Within r2SCAN meta-GGA, the dilute limit of Sc doping in PtSi$_2$ [Pnnm, orthorhombic] is found to have an E$_{sol}$(Sc) of -0.99 eV, an enthalpy of solution of Sc at saturation of 1.51 eV and a ΔV$_{rel}$(Sc) of 3.3 Å³.
Within r2SCAN meta-GGA, the dilute limit of Sc doping in ordered Ta$_{2.5}$Nb$_{0.5}$C$_2$ [C2/m, monoclinic] is found to have an E$_{sol}$(Sc) of -1.05 eV, an enthalpy of solution of Sc at saturation of 0.25 eV and a ΔV$_{rel}$(Sc) of 1.5 Å³.
The dilute limit of Sc doping in FeCo$_{10}$B$_3$ [Fm$\bar{3}$m, cubic] was studied in r2SCAN meta-GGA, where its E$_{sol}$(Sc) equals -1.49 eV, its enthalpy of solution of Sc at saturation equals 0.17 eV and its ΔV$_{rel}$(Sc) equals 5.4 Å³.
Within r2SCAN meta-GGA, the dilute limit of Sc doping in MgHf$_5$N$_6$ [C2/m, monoclinic] is found to have an E$_{sol}$(Sc) of -2.98 eV, an enthalpy of solution of Sc at saturation of -0.13 eV and a ΔV$_{rel}$(Sc) of 1.8 Å³.
A dilute Sc solute in NiPdSi2 [Pmc21] was studied in r2SCAN meta-GGA, where its E$_{sol}$(Sc) equals -0.79 eV, its enthalpy of solution of Sc at saturation equals 1.32 eV and its ΔV$_{rel}$(Sc) equals 6.1 Å³.
The dilute limit of Sc doping in Ta$_5$Mo$_4$Fe [P4/mmm, tetragonal] was studied in r2SCAN meta-GGA, where its E$_{sol}$(Sc) equals 0.54 eV, its enthalpy of solution of Sc at saturation equals 0.88 eV and its ΔV$_{rel}$(Sc) equals 1.7 Å³.
The dilute limit of Sc doping in Zr$_3$N [R$\bar{3}$c, rhombohedral] was studied in r2SCAN meta-GGA, where its E$_{sol}$(Sc) equals 0.14 eV, its enthalpy of solution of Sc at saturation equals 0.41 eV and its ΔV$_{rel}$(Sc) equals -0.3 Å³.
The dilute limit of Sc doping in B2 RuSi was studied in r2SCAN meta-GGA, where its E$_{sol}$(Sc) equals -2.40 eV, its enthalpy of solution of Sc at saturation equals -0.05 eV and its ΔV$_{rel}$(Sc) equals 5.4 Å³.
A dilute Sc solute in FeAlSi2 [Cmcm] was studied in r2SCAN meta-GGA, where its E$_{sol}$(Sc) equals -1.15 eV, its enthalpy of solution of Sc at saturation equals 0.67 eV and its ΔV$_{rel}$(Sc) equals 4.7 Å³.